DFT results

With HSE06-D3(BJ)//r2SCAN+rVV10, we obtain for the etch step (*Si)(*SiH)SiCl2 + HCl(g) → (*Si)SiCl3 + *SiH2 (HCl breaking the Si-Si chain bond; once the site has reacted with 1 HCl) on H-terminated Si(110) (one H per surface Si atom) (A_cell = 1.25 nm²) (remark: not checked against measurements) a reactant adsorption energy (negative if bound) of -0.22 eV and a product energy relative to the separated reactants of 0.44 eV.
With HSE06-D3(BJ)//r2SCAN+rVV10 with a ωB97M-V cluster correction, we obtain for the etch step (*O)2(*S)SiF + H2O(g) → (*O)2SiF(OH) + *SH (H2O breaking the Si-S back bond; S in place of one of the site's O neighbours) on α-cristobalite SiO2(101) slab terminated by 4.9 single Si–OH groups per nm² of surface (A_cell = 1.63 nm²) (remark: not checked against measurements) a reactant adsorption energy (negative if bound) of -0.59 eV and a product energy relative to the separated reactants of 0.31 eV.